{"formula": "lanthanum scandate", "sg": "P3m1", "xc": "PBE", "mean electron effective mass [electron masses]": 1.06}